Simulation summary

Within r²SCAN, NaSb3O4Cl2 (Amm2, No. 38) is found to have an effective hole mass parallel to b of 0.72 mₑ, a mh* along a of 1.3 mₑ and a mh* along c of 3.1 mₑ.

ferrous orthosilicate (R-3, No. 148) was studied in r²SCAN+U, where its hole effective mass mh* in the (001) plane equals 36 mₑ.

Within r²SCAN, Cs2HfW3O12 (C2, No. 5) is found to have a hole effective mass mh* at 6° from the (001) normal of 1.8 mₑ, an effective hole mass parallel to b of 7.1 mₑ and a mh at 6° to [100] of 7.8 mₑ.

K2Cu2TiS4 (P42/mcm) was studied in r²SCAN, where its hole effective mass mh* in the (001) plane equals 1.6 mₑ and its mh* along c equals 2.2 mₑ.

Within r²SCAN+rVV10, C13H15N3O2S (P-1) is found to have a mh at 2° to [100] of 6.8 mₑ, an effective hole mass at 4 degrees from the direction perpendicular to the a–c plane of 12 mₑ and a hole effective mass at 4 degrees from the crystallographic c direction of 35 mₑ.

Within r²SCAN+rVV10, ZrNAt (Pmmn, No. 59) is found to have a mh* along a of 0.16 mₑ, an effective hole mass parallel to b of 1.3 mₑ and a mh* along c of 1.6 mₑ.

Within r²SCAN, Na3Ti2VSe6 (C2/m, No. 12) is found to have a mh at 10° to [100] of 1.9 mₑ, a hole effective mass mh* at 10° from the (001) normal of 1.9 mₑ and an effective hole mass parallel to b of 2.6 mₑ.

YBiIrO6 (P-31c, No. 163) was studied in r²SCAN, where its hole effective mass mh* in the (001) plane equals 0.59 mₑ and its mh* along c equals 0.74 mₑ.

TlMnNpBr6 (P-31c) was studied in r²SCAN+U+rVV10, where its hole effective mass mh* in the (001) plane equals 20 mₑ.

FrFe(SeO4)2 (R-3) was studied in r²SCAN+U, where its hole effective mass mh* in the (001) plane equals 16 mₑ and its mh* along c equals 9.1 mₑ.

NaAg2LaCl6 (R-3) was studied in r²SCAN+rVV10, where its hole effective mass mh* in the (001) plane equals 8.4 mₑ.

Within r²SCAN+U+rVV10, Rb3TiCl6 (C2/c, No. 15) is found to have a mh* along c of 16 mₑ and an effective hole mass parallel to b of 18 mₑ.